compound & symmetry & case & functional & result \\
\hline
NbAgO$_{3}$ & R$\bar{3}$, No. 148 & - & r2SCAN+rVV10 & enthalpy of formation -2.11 eV/atom \\
Hg$_{2}$BiTlTe$_{4}$ & P$\bar{3}$m1, No. 164 & - & r2SCAN+rVV10 & density 7.84 g/cm3; decomposition energy (negative if stable) 45 meV atom⁻¹; cohesive energy 2.26 eV/atom \\
K$_{2}$Ge$_{4}$O$_{7}$ & R$\bar{3}$m, No. 166 & - & r2SCAN & density 3.59 g/cm3; decomposition energy (negative if stable) 41 meV atom⁻¹; cohesive energy 4.61 eV/atom \\
Nd6Ti8O25 & C2/c & - & r2SCAN & volume per atom 12.6 Å^3/atom \\
Cu$_{5}$Y$_{6}$Ca$_{3}$Si$_{5}$ & P$\bar{6}$m2, No. 187 & - & r2SCAN & volume per atom 24.1 Å^3/atom \\
LaCoGe2 & Cmcm & - & r2SCAN & calculated VBM–CBM gap 0.00 eV \\
Heusler Pd2ZrAl & Fm-3m & - & r2SCAN+rVV10 & enthalpy of formation -0.82 eV/atom \\
Li$_{3}$NaN & R3m, No. 160 & - & r2SCAN+rVV10 & frequency of the lowest-lying optic mode at the zone centre 81 cm⁻¹; highest Γ-point phonon frequency without LO–TO splitting 635 cm⁻¹ \\
NbTaS & P4/nmm, No. 129 & - & r2SCAN & transport spin polarization (negative if minority spins dominate) 0.0 %; smallest principal plasma frequency 2.19 eV; free-carrier plasma frequency along the direction where it is highest 3.65 eV; ρλ 19.9 10⁻¹⁶ Ω m²; ρλ figure of merit along the optimum axis 15.9 10⁻¹⁶ Ω m²; resistivity × electron MFP, worst axis 39.5 10⁻¹⁶ Ω m² \\
Ga$_{2}$GeI$_{2}$ & I$\bar{4}$m2, No. 119 & - & r2SCAN+rVV10 & density 4.92 g/cm3; cohesive energy 2.93 eV/atom \\
TaSeS & Pm, No. 6 & - & r2SCAN & enthalpy of formation -1.07 eV/atom \\
SrSbO3 & P21/c & - & r2SCAN & net spin moment 0.00 Bohr magnetons per atom \\
RhBO$_{3}$ & R$\bar{3}$c, No. 167 & - & G0W0@r2SCAN & G0W0-corrected r2SCAN minimum direct band gap 2.82 eV; energy of the minimum direct gap above E$_{g}$ in r²SCAN-based G₀W₀ 0.04 eV \\
WSr$_{2}$O$_{5}$ & Pna2$_{1}$, No. 33 & - & r2SCAN & enthalpy of formation -2.96 eV/atom \\
Cs2BeTiO4 & Pnma & - & r2SCAN & net spin moment 0.00 Bohr magnetons per atom \\
PtRb$_{2}$As$_{2}$ & Cmcm, No. 63 & temperature: 300 & Boltzmann equation in PET-OMAD, on a structure that the potential relaxed and DFT didn't & κ$_{C}$/(κ$_{P}$ + κ$_{C}$) at 300 K (phonon BTE, ML potential) 16 %; Γ$_{4ph}$/Γ$_{total}$ of heat-carrying modes (300 K, BTE, ML potential) 18 %; phonon MFP at 50% of cumulative κ$_{L}$ at 300 K from the Boltzmann transport equation with an MLIP 6.9 nm \\